| Compound | System | Functional | Remark | Thermochemical threshold energy at 0 K [eV] |
|---|---|---|---|---|
| gas-phase dissociative ionization e⁻ + GeH2(PMe3) → GeH(PMe3)⁺ + H + 2 e⁻ | - | r2SCAN-D4//ωB97X-D3(BJ) | not checked against measurements | 9.16 |
| the gas-phase dissociative ionization e⁻ + RhMeF2 → RhMeF + F⁺ + 2 e⁻ | - | CCSD(T)//ωB97X-D3(BJ) | not checked against measurements | 21.45 |
| gas-phase dissociative ionization e⁻ + CoMe(CO) → Co(CO)⁺ + CH3 + 2 e⁻ | - | ωB97M-V//ωB97X-D3(BJ) | not checked against measurements | 9.42 |
| gas-phase ion-pair formation e⁻ + Se(vinyl) → Se⁻ + C2H3⁺ + e⁻ | - | PBE0-D3(BJ)//ωB97X-D3(BJ) | not checked against measurements | 9.98 |
| gas-phase dissociative ionization e⁻ + AlMe2F → AlMe2⁺ + F + 2 e⁻ | - | ωB97M-V//ωB97X-D3(BJ) | not checked against measurements | 12.97 |
| the gas-phase dissociative electron attachment e⁻ + MgCp(NCO) → MgCp + NCO⁻ | - | PBE0-D3(BJ)//ωB97X-D3(BJ) | not checked against measurements | 1.31 |
| formation of the OsH2⁺/H⁻ ion pair in electron collisions with free OsH3 molecules | - | ωB97M-V//ωB97X-D3(BJ) | not checked against measurements | 10.53 |
| gas-phase dissociative ionization e⁻ + SH(OMe) → SH⁺ + OCH3 + 2 e⁻ | - | r2SCAN-D4//ωB97X-D3(BJ) | not checked against measurements | 12.67 |
| gas-phase ion-pair formation e⁻ + SeCl(OiPr) → SeCl⁻ + OiPr⁺ (rearranged) + e⁻ | - | B2GP-PLYP-D3(BJ)//ωB97X-D3(BJ) | not checked against measurements | 5.65 |
| the gas-phase dissociative ionization e⁻ + InMe2(SiH3) → InMe(SiH3)⁺ + CH3 + 2 e⁻ | - | CCSD(T)//ωB97X-D3(BJ) | not checked against measurements | 8.59 |
| gas-phase ion-pair formation e⁻ + Ir(MeCp)(C2H4)2 → Ir(MeCp)(C2H4)⁻ + C2H4⁺ + e⁻ | - | B2GP-PLYP-D3(BJ)//ωB97X-D3(BJ) | not checked against measurements | 11.72 |
| gas-phase dissociative electron attachment e⁻ + RhCp → Rh⁻ + Cp | - | r2SCAN-D4//ωB97X-D3(BJ) | not checked against measurements; an atom's spin-orbit lowering may be too small | 2.11 |
| gas-phase dissociative attachment (e + Ta(NH2) → NH2 + Ta⁻) | - | ωB97M-V//ωB97X-D3(BJ) | not checked against measurements; an atom's spin-orbit lowering may be too small | 4.08 |
| BCl⁻ + H2O⁺ ion-pair channel of gas-phase BCl(OH2) under electron impact | - | CCSD(T)//ωB97X-D3(BJ) | not checked against measurements | 12.76 |
| the gas-phase dissociative ionization e⁻ + CoCl2(py) → CoCl2 + pyridine⁺ + 2 e⁻ | py: pyridine | B2GP-PLYP-D3(BJ)//ωB97X-D3(BJ) | not checked against measurements | 10.51 |
| F-atom loss on electron ionization of gaseous HfH2F2 (products: HfH2F⁺ + F + 2 e⁻) | - | PBE0-D3(BJ)//ωB97X-D3(BJ) | not checked against measurements | 14.55 |
| electron-induced dipolar dissociation of gaseous (NbCl5)2 to NbCl5⁺ + NbCl5⁻ | - | ωB97M-V//ωB97X-D3(BJ) | not checked against measurements | 7.39 |
| gas-phase dissociative electron attachment e⁻ + AlEtCl → AlCl + C2H5⁻ | - | PBE0-D3(BJ)//ωB97X-D3(BJ) | not checked against measurements | 1.71 |
| gas-phase ion-pair formation e⁻ + InMe(NMe2)2 → InMe(NMe2)⁺ + NMe2⁻ + e⁻ | - | B2GP-PLYP-D3(BJ)//ωB97X-D3(BJ) | not checked against measurements | 8.10 |
| the gas-phase dissociative ionization e⁻ + CHBrI2 → CBrI2⁺ + H + 2 e⁻ | - | B2GP-PLYP-D3(BJ)//ωB97X-D3(BJ) | this method's mean absolute error is over its lab check's limit | 11.28 |
| gas-phase dissociative ionization e⁻ + HfF4(thf) → HfF4⁺ + THF + 2 e⁻ | thf: tetrahydrofuran | r2SCAN-D4//ωB97X-D3(BJ) | not checked against measurements | 14.75 |
| gas-phase dissociative attachment (e + Zr(OH) → OH + Zr⁻) | - | r2SCAN-D4//ωB97X-D3(BJ) | not checked against measurements; an atom's spin-orbit lowering may be too small | 4.51 |
| the gas-phase dissociative ionization e⁻ + ZnEt(tBu) → Zn(tBu)⁺ + C2H5 + 2 e⁻ | - | B2GP-PLYP-D3(BJ)//ωB97X-D3(BJ) | not checked against measurements | 9.14 |
| gas-phase dissociative electron attachment e⁻ + ZnH(NEtMe) → Zn(NEtMe) + H⁻ | - | CCSD(T)//ωB97X-D3(BJ) | not checked against measurements | 2.80 |
| gas-phase dissociative electron attachment e⁻ + FeCpMe(CO) → FeCp(CO)⁻ + CH3 | - | B2GP-PLYP-D3(BJ)//ωB97X-D3(BJ) | not checked against measurements | 1.30 |
| gas-phase dissociative electron attachment e⁻ + Hf(NMe2)3(OMe) → Hf(NMe2)3 + OCH3⁻ | - | r2SCAN-D4//ωB97X-D3(BJ) | not checked against measurements | 3.65 |
| gas-phase W(CO)3⁺ production via e⁻ + W(C6H6)(CO)3 → W(CO)3⁺ + C6H6 + 2e⁻ | - | ωB97M-V//ωB97X-D3(BJ) | not checked against measurements | 11.19 |
| dissociative (e, 2e) ionisation of an isolated Pd(allyl) molecule into allyl⁺ and atomic palladium | - | r2SCAN-D4//ωB97X-D3(BJ) | not checked against measurements | 10.28 |
| the gas-phase ion-pair formation e⁻ + SiFClBr2 → SiClBr2⁺ + F⁻ + e⁻ | - | r2SCAN-D4//ωB97X-D3(BJ) | not checked against measurements | 10.79 |
| gas-phase dissociative electron attachment e⁻ + GaCl(OEt) → GaCl + OEt⁻ | - | ωB97M-V//ωB97X-D3(BJ) | not checked against measurements | -0.21 |
| dissociative electron capture by gaseous BCl2Br to give BClBr⁻ and atomic chlorine | - | ωB97M-V//ωB97X-D3(BJ) | not checked against measurements | 3.57 |
| electron-induced fragmentation of a free HfCl3(OAc) molecule into HfCl3 + OAc⁺ + 2e⁻ with the ion in a rearranged structure | - | r2SCAN-D4//ωB97X-D3(BJ) | not checked against measurements | 13.36 |